Simulation summary

When MgCu₂GeTe₄ (I-42m) is calculated with MS2 (remark: doubtful: it includes the strain energy of another functional's geometry), the ΔH_f is -0.26 eV/atom.

When SnNi₂Sb (P-6m2) is calculated with DFT (LDA), the ΔH_f is -0.23 eV/atom.

We ran DFT-HSE06 on Ga₂ZnCu₃ (P4/mmm) and found that its ΔH_f is -0.08 eV/atom.

We ran DFT (LDA) on Ga₂InSb₂P (Cmc2₁) (remark: doubtful: it includes the strain energy of another functional's geometry) and found that its ΔH_f is -0.15 eV/atom.

When SnVZr (P4/nmm) is calculated with optB86b-vdW (remark: doubtful: it includes the strain energy of another functional's geometry), the ΔH_f is -0.32 eV/atom.

When Pd₄NbTa (Pmmm) is calculated with TM (remark: doubtful: it includes the strain energy of another functional's geometry), the ΔH_f is -0.43 eV/atom.

When TiAg₂K₂S₄ (C222) is calculated with PET-MAD-S 1.6 (machine-learned potential), the ΔH_f is -1.17 eV/atom.

We ran MACE-MPA-0 (machine-learned potential) on Pb₅Sn₃O₁₂ (P1) and found that its ΔH_f is -1.37 eV/atom.